First-principles data

monoclinic La₄ScTe₇ (Cm, monoclinic) by r2SCAN+rVV10 → theoretical band-gap energy 0.0 eV
monoclinic Ag₃RhF₇ (Cm, monoclinic) by HSE06 hybrid DFT → theoretical band-gap energy 0.2 eV